Computed values

intermetallic SrMg4Zn in Pmma by DFT (r2SCAN) => Sr 4d contribution to N(E_F) in states per eV per Sr atom 0.88, Zn 3d contribution to N(E_F) in states per eV per Zn atom 0.004